First-principles data

With r2SCAN meta-GGA, we obtain for TaAl in #187 a c13 of 77.88 GPa, a c33 of 335.3 GPa, a c44 of 107.7 GPa, a Poisson's ratio (Hill) of 0.246, a longitudinal acoustic velocity (polycrystalline average) of 5.441 km s⁻¹ and a polycrystalline transverse sound velocity of 3.158 km s⁻¹.

With DFT (PBEsol), we obtain for WS in #187 a c13 of 229.0 GPa, a c33 of 337.3 GPa, a c44 of 79.00 GPa, a Poisson's ratio (Hill) of 0.359, a longitudinal acoustic velocity (polycrystalline average) of 5.173 km s⁻¹ and a polycrystalline transverse sound velocity of 2.425 km s⁻¹.

Calculations on WNi2Cu in #123 with DFT (PBEsol) yield a c13 of 198.1 GPa, a c33 of 257.0 GPa, a c44 of 152.8 GPa, an orientationally averaged unscreened plasma frequency of 5.533 eV, an intraband plasma energy for polarisation parallel to the basal plane of 5.740 eV and a c-axis unscreened plasma energy of 5.093 eV.

With DFT (PBEsol), we obtain for ScAg2GaS4 in #82 a c13 of 63.56 GPa, a c33 of 86.98 GPa, a c44 of 15.63 GPa, a Poisson's ratio (Hill) of 0.409, a longitudinal acoustic velocity (polycrystalline average) of 4.484 km s⁻¹ and a polycrystalline transverse sound velocity of 1.757 km s⁻¹.

With DFT (PBEsol), we obtain for InGaAlBSb4 in #82 a c13 of 43.06 GPa, a c33 of 87.35 GPa, a c44 of 41.39 GPa, a Poisson's ratio (Hill) of 0.263, an empirically estimated Vickers hardness of 4.996 GPa and a longitudinal acoustic velocity (polycrystalline average) of 4.334 km s⁻¹.

Calculations on Lu4Cu4O4SSe3 in P4mm with DFT (PBEsol) yield a c13 of 64.87 GPa, a c33 of 123.2 GPa, a c44 of 28.41 GPa, a Poisson's ratio (Hill) of 0.317, a longitudinal acoustic velocity (polycrystalline average) of 4.138 km s⁻¹ and a polycrystalline transverse sound velocity of 2.142 km s⁻¹.

With DFT (PBEsol), we obtain for Na2PbS2 in #164 a c13 of 30.39 GPa, a c33 of 55.13 GPa, a c44 of 26.23 GPa, a Poisson's ratio (Hill) of 0.288, a longitudinal acoustic velocity (polycrystalline average) of 3.949 km s⁻¹ and a polycrystalline transverse sound velocity of 2.156 km s⁻¹.

With DFT (PBEsol), we obtain for Y2SeH4 in R-3m a c13 of 32.70 GPa, a c33 of 182.3 GPa, a c44 of 49.52 GPa, a Poisson's ratio (Hill) of 0.213, a longitudinal acoustic velocity (polycrystalline average) of 5.808 km s⁻¹ and a polycrystalline transverse sound velocity of 3.507 km s⁻¹.

Calculations on CoTiNi2N in #123 with DFT (PBEsol) (remark: doubtful) yield a c13 of 183.2 GPa, a c33 of 378.7 GPa, a c44 of 18.49 GPa, a highest zone-center phonon frequency of the computed cell of 647.7 cm^-1, a largest on-site spin moment of 0.778 μ_B and a Poisson's ratio (Hill) of 0.421.

Calculations on MgZnSe2 in #160 with optPBE-vdW yield a c13 of 30.79 GPa, a c33 of 89.77 GPa, a c44 of 16.82 GPa, a Poisson's ratio (Hill) of 0.322, a longitudinal acoustic velocity (polycrystalline average) of 4.353 km s⁻¹ and a polycrystalline transverse sound velocity of 2.231 km s⁻¹.

Calculations on SrAuSi in #187 with optPBE-vdW yield a c13 of 40.09 GPa, a c33 of 67.70 GPa, a c44 of 27.55 GPa, a Poisson's ratio (Hill) of 0.298, a longitudinal acoustic velocity (polycrystalline average) of 3.769 km s⁻¹ and a polycrystalline transverse sound velocity of 2.022 km s⁻¹.

Calculations on CaInGaTe4 in #82 with DFT (PBEsol) yield a c13 of 19.79 GPa, a c33 of 20.10 GPa, a c44 of 11.99 GPa, a Poisson's ratio (Hill) of 0.304, a longitudinal acoustic velocity (polycrystalline average) of 2.631 km s⁻¹ and a polycrystalline transverse sound velocity of 1.396 km s⁻¹.

With rVV10, we obtain for V3MoS5Se3 in #156 a c13 of 12.10 GPa, a c33 of 53.94 GPa, a c44 of 9.07 GPa, a largest on-site spin moment of 0.816 μ_B and a Poisson's ratio (Hill) of 0.276.

Calculations on In4AlP4As in #119 with DFT (PBEsol) yield a c13 of 53.58 GPa, a c33 of 95.15 GPa, a c44 of 43.19 GPa, a Poisson's ratio (Hill) of 0.291, an empirically estimated Vickers hardness of 4.983 GPa and a longitudinal acoustic velocity (polycrystalline average) of 4.945 km s⁻¹.

With DFT (PBEsol), we obtain for Cd2Zn2SSe3 in R3m a c13 of 40.53 GPa, a c33 of 109.2 GPa, a c44 of 17.08 GPa, a Poisson's ratio (Hill) of 0.344, a longitudinal acoustic velocity (polycrystalline average) of 4.008 km s⁻¹ and a polycrystalline transverse sound velocity of 1.953 km s⁻¹.

With DFT (PBEsol), we obtain for Hf2ZrAl in #123 a c13 of 82.46 GPa, a c33 of 170.7 GPa, a c44 of 82.93 GPa, an orientationally averaged unscreened plasma frequency of 3.716 eV, an intraband plasma energy for polarisation parallel to the basal plane of 3.657 eV and a c-axis unscreened plasma energy of 3.831 eV.

Calculations on ScPt2Zn in #139 with DFT (PBEsol) yield a c13 of 146.7 GPa, a c33 of 250.5 GPa, a c44 of 87.85 GPa, an orientationally averaged unscreened plasma frequency of 5.422 eV, an intraband plasma energy for polarisation parallel to the basal plane of 3.555 eV and a c-axis unscreened plasma energy of 7.932 eV.

With HSE06 hybrid DFT, we obtain for CdSb2 in #96 a c13 of 26.55 GPa, a c33 of 58.96 GPa, a c44 of 18.17 GPa, a Poisson's ratio (Hill) of 0.294, a longitudinal acoustic velocity (polycrystalline average) of 3.338 km s⁻¹ and a polycrystalline transverse sound velocity of 1.803 km s⁻¹.

Calculations on ZrIr2Zn in #123 with HSE06 hybrid DFT yield a c13 of 197.3 GPa, a c33 of 293.5 GPa, a c44 of 109.7 GPa, a Poisson's ratio (Hill) of 0.328, a longitudinal acoustic velocity (polycrystalline average) of 4.800 km s⁻¹ and a polycrystalline transverse sound velocity of 2.426 km s⁻¹.

Calculations on Cs2K2ZnP2 in #166 with SOGGA yield a c13 of 5.13 GPa, a c33 of 40.21 GPa, a c44 of 5.68 GPa, a Poisson's ratio (Hill) of 0.278, a longitudinal acoustic velocity (polycrystalline average) of 2.933 km s⁻¹ and a polycrystalline transverse sound velocity of 1.625 km s⁻¹.

Calculations on AgLi4NBr2 in R-3m with HSE06 hybrid DFT yield a c13 of 24.83 GPa, a c33 of 72.14 GPa, a c44 of 13.76 GPa, a Poisson's ratio (Hill) of 0.316, a longitudinal acoustic velocity (polycrystalline average) of 3.957 km s⁻¹ and a polycrystalline transverse sound velocity of 2.051 km s⁻¹.

Calculations on TaCu in #187 with DFT (PBEsol) yield a c13 of 95.27 GPa, a c33 of 312.3 GPa, a c44 of 57.48 GPa, an orientationally averaged unscreened plasma frequency of 5.383 eV, an intraband plasma energy for polarisation parallel to the basal plane of 5.471 eV and a c-axis unscreened plasma energy of 5.202 eV.

With DFT (PBEsol), we obtain for Au3TaSeTe3 in #160 a c13 of 20.48 GPa, a c33 of 56.64 GPa, a c44 of 18.78 GPa, a Poisson's ratio (Hill) of 0.268, a longitudinal acoustic velocity (polycrystalline average) of 2.514 km s⁻¹ and a polycrystalline transverse sound velocity of 1.415 km s⁻¹.

Calculations on CrAu2Pd in #123 with HSE06 hybrid DFT yield a c13 of 120.2 GPa, a c33 of 182.1 GPa, a c44 of 73.04 GPa, a largest on-site spin moment of 4.058 μ_B, a Poisson's ratio (Hill) of 0.340 and a longitudinal acoustic velocity (polycrystalline average) of 3.772 km s⁻¹.

Calculations on CsAlTe2 in #140 with SG4 yield a c13 of 6.35 GPa, a c33 of 59.00 GPa, a c44 of 10.53 GPa, a Poisson's ratio (Hill) of 0.255, a longitudinal acoustic velocity (polycrystalline average) of 2.543 km s⁻¹ and a polycrystalline transverse sound velocity of 1.458 km s⁻¹.

With DFT (PBEsol), we obtain for Sc2InS in R-3m a c13 of 61.51 GPa, a c33 of 139.7 GPa, a c44 of 57.50 GPa, an orientationally averaged unscreened plasma frequency of 3.737 eV, an intraband plasma energy for polarisation parallel to the basal plane of 4.068 eV and a c-axis unscreened plasma energy of 2.966 eV.

Calculations on NbIrAl2 in #123 with DFT-LDA yield a c13 of 153.2 GPa, a c33 of 240.0 GPa, a c44 of 137.0 GPa, a Poisson's ratio (Hill) of 0.286, a longitudinal acoustic velocity (polycrystalline average) of 5.816 km s⁻¹ and a polycrystalline transverse sound velocity of 3.183 km s⁻¹.

Calculations on IrCu in R-3m with DFT (PBEsol) yield a c13 of 167.5 GPa, a c33 of 409.4 GPa, a c44 of 89.17 GPa, an orientationally averaged unscreened plasma frequency of 7.104 eV, an intraband plasma energy for polarisation parallel to the basal plane of 7.688 eV and a c-axis unscreened plasma energy of 5.762 eV.

With DFT (PBEsol), we obtain for MgYPd2 in #123 a c13 of 84.85 GPa, a c33 of 147.3 GPa, a c44 of 39.16 GPa, an orientationally averaged unscreened plasma frequency of 5.652 eV, an intraband plasma energy for polarisation parallel to the basal plane of 5.423 eV and a c-axis unscreened plasma energy of 6.084 eV.

Calculations on HfAgCu in I4mm with DFT (PBEsol) yield a c13 of 121.3 GPa, a c33 of 204.5 GPa, a c44 of 63.38 GPa, an orientationally averaged unscreened plasma frequency of 3.083 eV, an intraband plasma energy for polarisation parallel to the basal plane of 3.393 eV and a c-axis unscreened plasma energy of 2.344 eV.

Calculations on Zr3Pt4As4 in #121 with DFT (PBEsol) yield a c13 of 107.0 GPa, a c33 of 168.2 GPa, a c44 of 51.69 GPa, a Poisson's ratio (Hill) of 0.350, a longitudinal acoustic velocity (polycrystalline average) of 4.293 km s⁻¹ and a polycrystalline transverse sound velocity of 2.061 km s⁻¹.

Calculations on Pb3Mg2S3Se2 in #160 with DFT (PBEsol) yield a c13 of 46.61 GPa, a c33 of 99.09 GPa, a c44 of 42.32 GPa, a Poisson's ratio (Hill) of 0.283, a longitudinal acoustic velocity (polycrystalline average) of 3.992 km s⁻¹ and a polycrystalline transverse sound velocity of 2.197 km s⁻¹.